BLYP predicts that a (10-10) slab of hexagonal diamond Si (P6<sub>3</sub>/mmc) (10.0 Å film, hydrogen-capped) (remark: doubtful: it includes the strain energy of another functional's geometry) has a surface formation energy with respect to the bulk and H<sub>2</sub> molecules of 0.015 J/m2. PET-OMAD-S (machine-learned potential) predicts that a (100) slab of SiGeC<sub>2</sub> (P-4m2) (4.7 Å film, hydrogen-capped) has a surface formation energy with respect to the bulk and H<sub>2</sub> molecules of -0.224 J/m2. PET-MAD-S 1.6 (machine-learned potential) gives the (110) surface of C (Fd-3m) (3.8 Å film, hydrogen-capped) a surface formation energy with respect to the bulk and H<sub>2</sub> molecules of -0.682 J/m2. PET-OMat-S (machine-learned potential) gives the (11-20) surface of SnGeSi4 (P3m1) (4.0 Å film, hydrogen-capped) a surface formation energy with respect to the bulk and H<sub>2</sub> molecules of 0.092 J/m2.